Formula & Case & Functional & Remark & ΔBE(Zn 2p) relative to the Zn mean in the defect-free film [eV] \\
\hline
amorphous InGaZnO4 & Zn atom (with a share of the trapped electrons; neighbours O at 2.10, 2.12, 2.15 and 2.20 Å; nearest metal In at 2.86 Å; 2.15 Å from the defect) at an O vacancy holding one H (charge -1; as H on metal; the missing O was bonded to 1 In, 1 Ga and 1 Zn; nearest metals In at 1.9 Å, Ga at 2.1 Å, Zn at 2.1 Å, Ga at 2.8 Å and Ga at 3.2 Å) & LAK ΔSCF on r2SCAN geometries & not checked against measurements; a learned potential made the glass; it may ionize in a larger cell; metals trap two of the electrons, and in HSE06 such forms are almost never as stable as charge +1; without the cell's charged background, about 0.2 eV higher per unit of positive charge & -0.33 \\